EuNiGe3 [I4mm, tetragonal] by MACE-MPA-0 (machine-learned potential) → energy of formation -0.54 eV per atom
TiMo3 [Fm-3m, cubic] by BEEF-vdW → density of states within about 0.2 eV of the Fermi level 0.831 states/eV per atom, mean Fermi velocity 5.516 10⁵ m/s
Sr4GeTeSe4 [I4/m, tetragonal] by PET-OMat-S (machine-learned potential) (remark: without LO-TO splitting) → top optical phonon 151 cm⁻¹
CdAg3 [Cmcm] by PBEsol+D3(BJ) → density of states within about 0.2 eV of the Fermi level 0.236 states/eV per atom
Pt2NiAgCo8 [P2/m, monoclinic], uniaxial strain ε = -1% along [010] by DFT-PBEsol → net moment 1.25 μB per atom
Hf2ZrVMn2Si4 [Cm, monoclinic], uniaxial strain ε = +2.4% along [010] by DFT (r2SCAN) → lattice constant a 9.473 Å, lattice constant b 4.002 Å, lattice constant c 9.218 Å, density 7.814 g/cm³, mean distance to the nearest neighbour 2.439 Å, shortest distance from Mn to its first shell of neighbours 2.236 Å
PbO [Fm-3m, cubic], fixed BaO cell by DFT (r2SCAN) → Poisson's ratio (Hill average) 0.260, longitudinal speed of sound in a polycrystal 2.798 km/s, transverse speed of sound in a polycrystal 1.594 km/s, elastic Debye temperature 190.4 K
10H-ZnS, applied [11-20]–[1-100] shear of +2.25% by DFT (r2SCAN) → mean distance to the nearest neighbour 2.329 Å, shortest distance from S to its first shell of neighbours 2.327 Å, longest distance from S to its first shell of neighbours 2.338 Å
YAu4Hg2 [I4/mmm] by DFT-PBEsol → density of states within about 0.2 eV of the Fermi level 0.409 states/eV per atom
Sr4AsBr5 [C2/m, monoclinic] by mBEEF → hole mass (harmonic mean over directions) 0.983 m_e
CaCrCoC2 [I-4m2], spins up-up-down by DFT (r2SCAN) → density of states within about 0.4 eV of the Fermi level 0.437 states/eV per atom, spin polarisation near the Fermi level 0.12 %
Ir8Li3MgGe4 [I4/mmm] by PET-OMAD-S (machine-learned potential) → bulk modulus 184 GPa
HfZrTa2NbC5 [Imm2, orthorhombic], -1.5% (001) biaxial strain by DFT (LDA) → density of states within about 0.2 eV of the Fermi level 0.318 states/eV per atom
SrAgPb [P-62m] by DFT-PBEsol (remark: without LO-TO splitting) → top optical phonon 122 cm⁻¹
AgCu2PTe4 [Ama2, orthorhombic] by TASK → density of states within about 0.4 eV of the Fermi level 0.428 states/eV per atom
CaGeAs2 [I-42d] by DFT-PBEsol (remark: doubtful: the gap is so narrow that the bands may be inverted) → mean electron mass 0.40 electron masses
CaIn2Sb [P4/mmm, tetragonal] by PET-MAD-S 1.6 (machine-learned potential) → volume 27.1 Å³ per atom
ZnIn5 [Cmmm, orthorhombic] by r²SCAN+SOC (remark: doubtful: it includes the strain energy of another functional's geometry) → energy of formation 0.07 eV per atom
MgHCl [P6_3/mmc, hexagonal], +2.25% (11-20) biaxial strain, out-of-plane dimension fixed by GLLB-SC → mean electron mass 0.50 electron masses
Co4RuAl3 [P4mm] by MS1 → density of states within about 0.2 eV of the Fermi level 0.559 states/eV per atom, spin polarisation near the Fermi level -22.92 %, largest spin moment on one atom 1.977 μB
H2Cd2O3 [P-3m1, trigonal] by DFT (LDA) (remark: doubtful: it includes the strain energy of another functional's geometry) → energy of formation -1.21 eV per atom
WC-type VC by DFT (r2SCAN) → bulk modulus 289 GPa
KPN2 [Fd-3m] by mBEEF (remark: doubtful) → hole mass (harmonic mean over directions) 0.714 m_e
PtTa2Te5Se [Cm, monoclinic] by optB86b-vdW (remark: doubtful: it includes the strain energy of another functional's geometry) → energy of formation -0.36 eV per atom
Li2MoF6 [P312, trigonal] by WC → net moment 0.22 μB per atom
TaMoCo3Ni3 [Amm2, orthorhombic] by PET-OMat-S (machine-learned potential) → lowest optical phonon at the zone centre (negative if imaginary) 109.2 cm⁻¹
GeAs2Te4 [R-3m], +2% uniaxial strain along [11-20] by r²SCAN+rVV10 → calculated band gap 0.17 eV
PdIr2Si2 [P-3m1, trigonal] by hybrid DFT (HSE06) (remark: without LO-TO splitting) → top optical phonon 362 cm⁻¹
Zr4Ti2TaBi [Amm2, orthorhombic] by DFT-PBEsol → energy of formation -0.02 eV per atom
Zr2TaVGe2 [Immm, orthorhombic] by SG4 → density of states within about 0.2 eV of the Fermi level 0.505 states/eV per atom
FeSi2 [C2/m, monoclinic] by MACE-MPA-0 (machine-learned potential) → elastic Debye temperature 645.0 K [experiment: FeSi2 (Cmce): Debye temperature = 630 K (0 K, calorimetric, heat capacity)]
NaInAs [C2/m, monoclinic] by DFT (LDA) → volume 23.8 Å³ per atom